We ran HSE06 on V_O + H near the interface of a-SiO₂ on a-InGaZnO₄ (model 2) (2.1 angstroms inside the InGaZnO₄ (amorphous) from interface 2) (remark: one site in one model; one charge is only metastable; the glass itself may hold the carrier; the passivant doesn't stay bonded at the defect; its depth differs with its charge; this method missed its lab check) and found that its thermodynamic transition level ε(+3/+1) relative to the valence band maximum of amorphous InGaZnO₄ is 3.06 eV.